r²SCAN+rVV10 run on aluminum and vanadium co-doped HfO₂, monoclinic P21/c polymorph, 3.12% and 3.12% of cation sites respectively, zero external stress, random alloy modelled by one Hf₃₀AlVO₆₄ SQS finished: density = 9.845 g/cm³, effective polar phonon frequency = 335 cm-1
r²SCAN+rVV10 run on La-doped m-Hf₀.₅Zr₀.₅O₂ (P21/c), 6.25 cat% La, with 1.56% compensating O vacancies, polar-phase (001) in-plane lattice, ε∥ = -1%, this phase in its lowest-energy epitaxial orientation, single quasirandom Hf₁₅Zr₁₅La₂O₆₃ supercell finished: density = 8.017 g/cm³, effective polar phonon frequency = 343 cm-1
r²SCAN+rVV10 run on wurtzite AlN co-doped with In (8.33% of cation sites) and La (8.33% of cation sites), zero external stress, random alloy modelled by one Al₄₀In₄La₄N₄₈ SQS finished: density = 4.174 g/cm³, effective polar phonon frequency (perpendicular to c) = 569 cm-1, effective polar phonon frequency (along c) = 522 cm-1
r²SCAN+rVV10 run on wurtzite GaN co-doped with Mg (8.33% of cation sites) and Ti (8.33% of cation sites), zero external stress, random alloy modelled by one Ga₄₀Mg₄Ti₄N₄₈ SQS finished: density = 5.641 g/cm³, effective polar phonon frequency (perpendicular to c) = 547 cm-1, effective polar phonon frequency (along c) = 508 cm-1
GGA-PBEsol run on titanium disilicide (TiSi₂) [Fddd, no. 70], B randomly substituted for Si, 6.2 defects per 100 lattice sites, i.e. 9% of the Si sublattice finished: density = 4.14 g/cm³, volume change from the perfect crystal with as many sites (uncertain by 0.5 points or more) = -2.2 %
r²SCAN+rVV10 run on wurtzite Al₀.₇₅Sc₀.₂₅N containing 2.08 at.% gadolinium relative to total cations, zero external stress, random alloy modelled by one Al₃₅Sc₁₂GdN₄₈ SQS finished: density = 3.522 g/cm³, effective polar phonon frequency (perpendicular to c) = 617 cm-1, effective polar phonon frequency (along c) = 510 cm-1
rev-vdW-DF2 run on solid Ru(tmeda)(acac)2, 2 formula units per primitive cell of the P1̄ molecular crystal finished: density = 1.520 g/cm³
r²SCAN+rVV10 run on Sc,F-codoped polar orthorhombic Hf₀.₅Zr₀.₅O₂ (Pca2₁) with Sc on 6.25% of cation sites and F on 3.12% of anion sites, zero external stress, random alloy modelled by one Hf₁₅Zr₁₅Sc₂O₆₂F₂ SQS finished: density = 8.004 g/cm³, effective polar phonon frequency = 311 cm-1
r²SCAN+rVV10 run on wurtzite AlN co-doped with Ca on 2.08% of cation sites and O on 2.08% of anion sites, zero external stress, random alloy modelled by one Al₄₇CaN₄₇O SQS finished: density = 3.273 g/cm³, effective polar phonon frequency (perpendicular to c) = 670 cm-1, effective polar phonon frequency (along c) = 607 cm-1
r²SCAN+rVV10 run on monoclinic ZrO₂ of space group P21/c doped with Y (6.25% of cation sites) and Gd (6.25% of cation sites), compensated by vacancies on 3.12% of O sites, zero external stress, random alloy modelled by one Zr₂₈Y₂Gd₂O₆₂ SQS finished: density = 5.857 g/cm³, effective polar phonon frequency = 336 cm-1
r²SCAN+rVV10 run on orthorhombic (oIII, Pca2_1) ZrO₂ with 1.56% of its oxygen sites left vacant without charge compensation, Zr₃₂O₆₃ cell, film with (111) orientation at 0% equibiaxial strain finished: density = 6.024 g/cm³, effective polar phonon frequency = 309 cm-1
r²SCAN+rVV10 run on wurtzite AlN co-doped with In (4.17% of cation sites) and Gd (4.17% of cation sites), zero external stress, random alloy modelled by one Al₄₄In₂Gd₂N₄₈ SQS finished: density = 3.834 g/cm³, effective polar phonon frequency (perpendicular to c) = 644 cm-1, effective polar phonon frequency (along c) = 586 cm-1
r²SCAN+rVV10 run on wurtzite AlN with B on 16.7% of the cation sites, stress-free, one quasi-random Al40B8N48 cell finished: density = 3.329 g/cm³, effective polar phonon frequency (perpendicular to c) = 660 cm-1, effective polar phonon frequency (along c) = 616 cm-1
r²SCAN+rVV10 run on Al-doped tetragonal (P42/nmc) ZrO₂ with Al on 6.25% of cation sites and compensating vacancies on 1.56% of O sites, polar-phase (001) in-plane lattice, ε∥ = -3%, this phase in its lowest-energy epitaxial orientation, single quasirandom Zr₃₀Al₂O₆₃ supercell finished: density = 6.025 g/cm³, effective polar phonon frequency = 248 cm-1
r²SCAN+rVV10 run on Li-doped tetragonal (P42/nmc) ZrO₂ with Li on 6.25% of cation sites and compensating vacancies on 4.69% of O sites, zero external stress, random alloy modelled by one Zr₃₀Li₂O₆₁ SQS finished: density = 5.800 g/cm³, effective polar phonon frequency = 235 cm-1
r²SCAN+rVV10 run on monoclinic (P21/c) ZrO2 with N on 3.12% of the anion sites and H on 3.12% of the anion sites, stress-free, Zr32O60N2H2 cell finished: density = 5.771 g/cm³, effective polar phonon frequency = 362 cm-1
GGA-PBEsol run on Rh₂Si [Pnma, no. 62], Rh randomly substituted for Si, 6.2 defects per 100 lattice sites, i.e. 19% of the Si sublattice (remark: the perfect host distorts too) finished: density = 10.5 g/cm³, volume change from the perfect crystal with as many sites (uncertain by 0.5 points or more) = 1.2 %
r²SCAN+rVV10 run on scandium and tungsten co-doped HfO₂, monoclinic P21/c polymorph, 6.25% and 3.12% of cation sites respectively, zero external stress, random alloy modelled by one Hf₂₉Sc₂WO₆₄ SQS finished: density = 9.851 g/cm³, effective polar phonon frequency = 344 cm-1
r²SCAN+rVV10 run on Sr-substituted polar orthorhombic HfO₂ with Sr on 6.25% of cation sites and 3.12% of the O sites vacant to compensate it, (001) film, εxx = εyy = +2%, single SQS cell (Hf₃₀Sr₂O₆₂) finished: density = 9.786 g/cm³, effective polar phonon frequency = 275 cm-1
rev-vdW-DF2 run on solid W4Cl16S4, molecular crystal, space group P21/c, 2 formula units per primitive cell finished: density = 3.857 g/cm³, lattice constant along the unique axis = 12.401 Å, lowest optical phonon wavenumber at Γ = 29 cm-1
r²SCAN+rVV10 run on Y-substituted polar orthorhombic Hf₀.₅Zr₀.₅O₂ with Y on 6.25% of cation sites and 1.56% of the O sites vacant to compensate it, (001) film, εxx = εyy = +2%, single SQS cell (Hf₁₅Zr₁₅Y₂O₆₃) finished: density = 7.798 g/cm³, effective polar phonon frequency = 282 cm-1
rev-vdW-DF2 run on solid C8H22Cl2N2Si3 (SMILES C[Si](C)(C)N1CCN([Si](C)(C)C)[Si]1(Cl)Cl), molecular crystal, space group Pbcn, 4 formula units per primitive cell finished: density = 1.280 g/cm³, shortest lattice constant = 6.711 Å, middle lattice constant = 13.393 Å, longest lattice constant = 17.408 Å
r²SCAN+rVV10 run on polar orthorhombic (Pca21) HfO2 with N on 1.56% of the anion sites and F on 1.56% of the anion sites, stress-free, Hf32O62NF cell finished: density = 10.534 g/cm³, effective polar phonon frequency = 313 cm-1
GGA-PBEsol run on TaC [Fm-3m], randomly placed O atoms on C sites, 12.0 per 100 lattice sites, or 24% of the C sites finished: density = 14.5 g/cm³, volume change from the perfect crystal with as many sites (uncertain by 0.5 points or more) = 1.2 %